{"formula": "TlKBr4", "sg": "#52", "xc": "HSE06", "calculated band gap [eV]": 3.1}
{"formula": "ordered TiIn0.2Al0.8", "sg": "#123", "xc": "r2SCAN", "calculated band gap [eV]": 0.0}
{"formula": "parsonsite (Pb2UO10P2)", "xc": "DD-r2SCANH with spin-orbit coupling", "calculated band gap [eV]": 4.8}
{"formula": "Cu3Pt2", "sg": "#166", "xc": "r2SCAN", "calculated band gap [eV]": 0.0}